GdLiK2H6 in No. 225; DFT-r2SCAN; maximum local magnetic moment 6.83 μB; μ_0M_s 0.00 T; ferromagnetic stabilization energy relative to the lowest competing magnetic order -0.7 meV per magnetic atom
Co2Nd2KSi2 in No. 129; r2SCAN+rVV10 (remark: 4f moments left out); maximum local magnetic moment 0.82 μB; μ_0M_s 0.00 T; Fermi-level spin polarization magnitude 0.00 %; ferromagnetic stabilization energy relative to the lowest competing magnetic order -6 meV per magnetic atom
Nb7SnS16 in No. 51; r2SCAN+rVV10; maximum local magnetic moment 0.22 μB; μ_0M_s 0.00 T; ferromagnetic stabilization energy relative to the lowest competing magnetic order -9 meV per magnetic atom
VScGe in No. 129; DFT-r2SCAN (remark: the magnetic order is undecided); maximum local magnetic moment 0.24 μB; μ_0M_s 0.14 T; Fermi-level spin polarization magnitude 36 %; ferromagnetic stabilization energy relative to the lowest competing magnetic order 2 meV per magnetic atom
Ce3SbN in No. 194; DFT-r2SCAN; maximum local magnetic moment 0.95 μB; μ_0M_s 0.00 T; Fermi-level spin polarization magnitude 0.00 %; ferromagnetic stabilization energy relative to the lowest competing magnetic order -9 meV per magnetic atom
SnFeTi in No. 216; DFT-r2SCAN (remark: the magnetic order is undecided); maximum local magnetic moment 2.44 μB; μ_0M_s 0.32 T; Fermi-level spin polarization magnitude 13 %; ferromagnetic stabilization energy relative to the lowest competing magnetic order 5 meV per magnetic atom
Ni2CoFe in No. 123; DFT-r2SCAN; maximum local magnetic moment 3.04 μB; μ_0M_s 1.60 T; Fermi-level spin polarization magnitude 54 %; ferromagnetic stabilization energy relative to the lowest competing magnetic order 127 meV per magnetic atom
Ti13Ni6Pt12N6 in Pm-3m; DFT-r2SCAN; maximum local magnetic moment 0.37 μB; μ_0M_s 0.04 T; Fermi-level spin polarization magnitude 10 %; ferromagnetic stabilization energy relative to the lowest competing magnetic order 12.4 meV per magnetic atom
TaSc3C3 in No. 214; r2SCAN+rVV10; maximum local magnetic moment 0.03 μB; μ_0M_s 0.05 T; Fermi-level spin polarization magnitude 16 %
VCr2FeMgLiO8 in No. 12; DFT-r2SCAN (remark: the magnetic order is undecided); maximum local magnetic moment 3.88 μB; μ_0M_s 0.00 T
ScV2Te3 in P6322; r2SCAN+rVV10; maximum local magnetic moment 2.61 μB; μ_0M_s 0.17 T; Fermi-level spin polarization magnitude 61 %; ferromagnetic stabilization energy relative to the lowest competing magnetic order -27 meV per magnetic atom
Cs2AgCrTe4 in Fddd; r2SCAN+rVV10; maximum local magnetic moment 2.58 μB; μ_0M_s 0.00 T; Fermi-level spin polarization magnitude 0.00 %; ferromagnetic stabilization energy relative to the lowest competing magnetic order -5 meV per magnetic atom
K2Ni2Si2O7 in P-31m; r2SCAN+U; maximum local magnetic moment 1.73 μB; μ_0M_s 0.00 T; ferromagnetic stabilization energy relative to the lowest competing magnetic order -3 meV per magnetic atom
TaTiN2 in No. 187; DFT-r2SCAN; maximum local magnetic moment 0.50 μB; μ_0M_s 0.27 T; Fermi-level spin polarization magnitude 75 %; ferromagnetic stabilization energy relative to the lowest competing magnetic order 7.3 meV per magnetic atom
Ir3O7 in P21/c; DFT-r2SCAN (remark: the magnetic order is undecided); maximum local magnetic moment 0.10 μB; μ_0M_s 0.00 T; Fermi-level spin polarization magnitude 5 %; ferromagnetic stabilization energy relative to the lowest competing magnetic order 1 meV per magnetic atom
MnScB4 in No. 65; DFT-r2SCAN; maximum local magnetic moment 1.75 μB; μ_0M_s 0.00 T; Fermi-level spin polarization magnitude 0.00 %; ferromagnetic stabilization energy relative to the lowest competing magnetic order -14 meV per magnetic atom
Co4La3Si4I in No. 119; DFT-r2SCAN; maximum local magnetic moment 0.86 μB; μ_0M_s 0.00 T; Fermi-level spin polarization magnitude 0.00 %; ferromagnetic stabilization energy relative to the lowest competing magnetic order -17 meV per magnetic atom
Ga2CoFe4 in No. 166; DFT-r2SCAN; maximum local magnetic moment 2.69 μB; μ_0M_s 1.57 T; Fermi-level spin polarization magnitude 43 %; ferromagnetic stabilization energy relative to the lowest competing magnetic order 81 meV per magnetic atom
W7HfO24 in No. 2; r2SCAN+U (remark: the magnetic order is undecided); maximum local magnetic moment 0.64 μB; μ_0M_s 0.05 T; ferromagnetic stabilization energy relative to the lowest competing magnetic order 0.0 meV per magnetic atom
FeB in No. 62; DFT-r2SCAN; maximum local magnetic moment 2.05 μB; μ_0M_s 1.42 T; Fermi-level spin polarization magnitude 46 %; ferromagnetic stabilization energy relative to the lowest competing magnetic order 7 meV per magnetic atom [expt.: FeB (FeB type, Pnma): saturation moment per atom = 0.56 μB (bulk magnetic measurements)]
Sc2Cr2C3 in C2/m; DFT-r2SCAN (remark: the magnetic order is undecided); maximum local magnetic moment 0.41 μB; μ_0M_s 0.00 T; Fermi-level spin polarization magnitude 0.00 %; ferromagnetic stabilization energy relative to the lowest competing magnetic order 0.0 meV per magnetic atom
CuGd3O6 in No. 2; DFT-HSE06; maximum local magnetic moment 6.87 μB; μ_0M_s 0.00 T; ferromagnetic stabilization energy relative to the lowest competing magnetic order -2 meV per magnetic atom
Fe13O20 in No. 14; r2SCAN+U; maximum local magnetic moment 3.89 μB; μ_0M_s 0.00 T; ferromagnetic stabilization energy relative to the lowest competing magnetic order -229 meV per magnetic atom
W8Cu7PbO32 in No. 5; r2SCAN+U (remark: the magnetic order is undecided); maximum local magnetic moment 0.75 μB; μ_0M_s 0.02 T; ferromagnetic stabilization energy relative to the lowest competing magnetic order -4 meV per magnetic atom